Compound & Case & Theory & Remark & Core-level O 1s binding energy (from the vacuum level of the adsorbate-free surface, calibrated to one measured line) [eV] & Core-level O 1s binding-energy shift (relative to the substrate's own line) [eV] & Initial-state part of the O 1s shift (relative to the substrate's own line) [eV] & Final-state (screening) part of the O 1s shift (relative to the substrate's own line) [eV] \\
\hline
pristine (001) facet of m-HfO2 & surface O atom (bonded to 2 Hf; accepting an H bond from O; level with the adsorbate-free surface's top heavy atom) beside intact adsorbed H2O2, θ = 0.95 nm⁻² & r²SCAN ΔSCF on r²SCAN+rVV10 geometries & its lab check passed, but had no case like this; the surface is metastable, as it has a lower form; at best metastable, as a reacted form is lower; a bond of the surface opens & 535.42 & -0.62 & -0.80 & 0.18 \\